Task: estimate the HISS+SOC result for SrGaBi(100) surface (#62) (12.5 Å thin film) (remark: doubtful: it includes the strain energy of another functional's geometry).
Answer: E_surf 0.69 J m⁻²